DFT results

crystal & symmetry & method & result \\
\hline
BaBe2MnF8 & C2/m, monoclinic & r2SCAN+U shifted to the HSE06 gap & refractive index in the long-wavelength limit 1.42; high-frequency relative permittivity 2.00; optical constant n at 589 nm 1.42; long-wavelength birefringence 0.016; birefringence at 589 nm 0.016; νd 100 \\
La6PtIn3 & Pnnm & r2SCAN & closest La–Pt contact distance 2.77 Å; closest La–In contact distance 3.12 Å \\